Computed values

Formula, Functional, Result
monolayer Pt/Pd(111) surface with adsorbed oxygen, the mean of r2SCAN and BEEF-vdW, oxygen adsorption energy (θ = 1/4 ML) -1.14 eV; differential adsorption energy of oxygen on going from 1/4 to 1/2 monolayer -0.438 eV; adsorption energy of oxygen on increasing the coverage from 1/2 to 1 ML 0.701 eV; change in work function at a coverage of 1/4 monolayer 0.12 eV; surface-normal vibrational wavenumber of O at 1/4 ML 463 1/cm; energy change ΔE for reversing the order of the top two layers beneath an oxygen adlayer -0.11 eV/atom
O adsorbed on monolayer Co on Re(0001) under -4.8% strain, BEEF-vdW (Quantum ESPRESSO), oxygen adsorption energy (θ = 1/4 ML) -2.86 eV; differential adsorption energy of oxygen on going from 1/4 to 1/2 monolayer -2.07 eV; change in work function at a coverage of 1/4 monolayer 0.89 eV
the insertion of B(NH2) into H3Si-SiH3, "OrbMol (a learned potential, on PBE0 structures)", E(TS) − E(separated reactants) for insertion 31.08 kJ mol⁻¹; E(products) − E(reactants) -253.01 kJ mol⁻¹; singlet–triplet gap of the inserting species 214.69 kJ mol⁻¹
Cu Σ5(210) GB with B_i (site 1) + H_i (site 3), PET-MAD (a learned potential), per-defect segregation energy -0.677 eV; grain boundary energy -0.548 J/m²; GB expansion eGB 0.679 angstrom
a (10-15) grain boundary in Ru with S in hole 1, "PET-MAD (a learned potential, grain ang: 18, relaxed ang: 14)", per-defect segregation energy -1.29 eV; grain boundary energy 1.03 J/m²; GB expansion eGB 0.461 angstrom
C-decorated (11-21) grain boundary of Ru (interstitial site no. 1), "LDA (SIESTA, on a learned potential's structure, single-ζ)", specific resistance γR 0.6326 fΩ m²
"B-on-Si defect in atomic layer 5 (site 1, next to 4 Si atoms) of the Si/amorphous Ti0.50Si0.50 junction, sample 23", r2SCAN meta-GGA, ΔV (doped − undoped) -11.3 Å³; residual energy (dopant removed) 0.00037 eV; magnitude of the residual volume change after removing the dopant 0.18 Å³
"Sb-for-Si substitution in layer 4 of wide a-Ti0.50(Si,Ge)0.50/Si0.5Ge0.5 interface sample 6 (site 1, NN: 1 Ge + 3 Si)", r2SCAN meta-GGA, ΔV (doped − undoped) 10.9 Å³; residual energy (dopant removed) 0.0014 eV; magnitude of the residual volume change after removing the dopant 0.36 Å³
"Ga for Si in the film (site 10, with 5 Pt as neighbours) at a contact of amorphous Pt0.50Si0.50 on Si, sample 3", "a tunnelling model on r2SCAN (VASP, relaxed)", log₁₀[ρc/(Ω cm²)] -9.24
(10-11) grain boundary in ruthenium doped substitutionally with fluorine at the site of small local atomic volume, "LDA (CP2K, on a learned potential's structure)", specific resistance γR 0.4718 fΩ m²
Σ7 twist (111) grain boundary in Cu with Si in hole 3 and its tight atom taken out, PET-MAD (a learned potential), per-defect segregation energy -0.624 eV; grain boundary energy 0.345 J/m²; GB expansion eGB 0.411 angstrom
"As for Si in plane 2 (site 4, with 3 Ti and 3 Si as neighbours) at a contact of amorphous Ti0.50Si0.50 on Si, sample 17", "a tunnelling model on r2SCAN (VASP, relaxed)", log₁₀[ρc/(Ω cm²)] -9.30